Crystal, Case, Method, Remark, Result
amorphous In-Ga-O with In:Ga = 1:1, "In atom (neighbours O at 2.04, 2.07, 2.11, 2.15 and 2.31 Å; nearest metal Ga at 3.03 Å; 5.08 Å from the defect) at an O vacancy (charge +1; the missing O was bonded to 2 In and 1 Ga; nearest metals In at 2.0 Å, In at 3.0 Å, Ga at 3.1 Å, Ga at 3.2 Å and Ga at 3.3 Å)", HSE06 on r2SCAN geometries, a learned potential made the glass; this form is never the stable one in HSE06, net s spin on the atom (in its PAW sphere) 0.004 electrons; net p spin on the atom (in its PAW sphere) 0.002 electrons; net d spin on the atom (in its PAW sphere) 0.001 electrons
dissociative ionization of gas-phase Si(O)H by electron impact to give SiO⁺ + H + 2e⁻, -, PBE0-D3(BJ)//ωB97X-D3(BJ), not checked against measurements, thermochemical threshold energy at 0 K 12.45 eV
the aqueous cleavage of the Si-Ge bond of Si(GeH3)2F-GeH3 (a cluster model of SiGe) by F⁻, "3 further explicit waters, etchant at 1 mol/L, associative path", r2SCAN-D4/SMD//B3LYP-D4, this method missed its lab check, Gibbs energy of the product complex relative to the separated reactants (25 °C) -65.0 kJ/mol
Si-Ge bond breaking by HF(aq) in SiGe modeled as a SiHF2-GeH3 cluster, "3 further explicit waters, etchant at 1 mol/L, associative path", ωB97M-V/SMD//B3LYP-D4, this method missed its lab check, electronic energy of the reactant complex relative to the separated reactants -22.4 kJ/mol; electronic energy of the first transition state relative to the separated reactants (Si-F forms and H transfer) -20.3 kJ/mol; electronic energy of the first intermediate relative to the separated reactants (adduct) -44.5 kJ/mol; electronic energy of the second transition state relative to the separated reactants (Si-Ge breaks) 18.6 kJ/mol; electronic energy of the second intermediate relative to the separated reactants (with the bond broken and a new group on the center) 7.9 kJ/mol; electronic energy of the third transition state relative to the separated reactants (2 H transfers) 12.1 kJ/mol